{"compound": "Sc₂AsTe", "space_group": "C2/m, No. 12", "method": "DFT (PBEsol)", "average volume per atom [A^3/atom]": 22}
{"compound": "Zr₂Pt₂SnSi", "space_group": "R3m, No. 160", "method": "r2SCAN meta-GGA", "average volume per atom [A^3/atom]": 20}